Calculated properties

[r2SCAN+rVV10] hydroxylated (-111) face of monoclinic-phase ZrO2 bearing 4.5 bridging OH groups per square nanometer, S atom (in C2H5S; bonded to C, and to Zr of the surface; accepting 2 H bonds from O) of reacted EtSH (split into C2H5S (on Zr) and H (on O)), 0.75 nm⁻² coverage (remark: other products may be lower): bond length d(S-C) = 1.83 Å, adsorbate–substrate bond distance d(S–Zr) = 2.61 Å, shortest d(H···A) of the accepted O–H···A hydrogen bonds = 2.14 Å, height above the topmost non-hydrogen atom of the adsorbate-free surface = 0.9 Å
[r2SCAN+rVV10] clean surface of InGaZnO4 in the amorphous phase, S atom (in C2H5S; bonded to C, and to 2 Zn of the surface) of reacted EtSH (split into C2H5S (on Zn) and H (on O)), 0.86 nm⁻² coverage (remark: one small patch, and a learned potential made the glass; other products may be lower): bond length d(S-C) = 1.85 Å, shortest S–Zn_surf bond distance = 2.31 Å, length of the longest bond from sulfur to surface zinc = 2.39 Å, height above the topmost non-hydrogen atom of the adsorbate-free surface = 0.5 Å
[r2SCAN+rVV10] amorphous Al2O3 surface with OH at an areal density of 7.2 nm⁻², S atom (in a molecule with no bond to the surface; bonded to 2 C) of intact adsorbed thiophene, 0.90 nm⁻² coverage (remark: one small patch, and a learned potential made the glass; the surface is metastable, as it has a lower form; a bond of the surface opens): bond length d(S-C) = 1.71 Å, height above the topmost non-hydrogen atom of the adsorbate-free surface = 0.5 Å
[r2SCAN+rVV10] clean (0001) surface of ruthenium, S atom (in C2H5S; bonded to C, and to 3 Ru of the surface) of the adsorbed product of the step EtSH → SEt* + H* (EtSH dissociates at a bond to H), 0.99 nm⁻² coverage (remark: the product may have lower forms): bond length d(S-C) = 1.84 Å, shortest S–Ru_surf bond distance = 2.27 Å, length of the longest bond from sulfur to surface ruthenium = 2.29 Å, height above the topmost non-hydrogen atom of the adsorbate-free surface = 1.7 Å